Computed values

- ThCo2Si2 (No. 139), (100) slab, 4.0 Å film: rVV10 (remark: doubtful: it includes the strain energy of another functional's geometry) surface energy γ 2.03 J/m2
- VNbC2 (No. 123), (110) slab, 4.4 Å film: PBE average nearest-neighbor distance ⟨dNN⟩ 2.061 Å, distance between the top and bottom atomic planes of the slab 2.193 Å, shortest interatomic distance d_min 2.001 Å
- RhBi, (10-10) thin film, about 7 Å thick: PBEsol electron work function 4.35 eV
- Pt4Se4Te3S (P3m1): PET-OMat-S (machine-learned potential) (remark: doubtful: it includes the strain energy of another functional's geometry) ΔE_mix vs. P3m1 PtSeTe and P3m1 PtSeS 10.07 meV/atom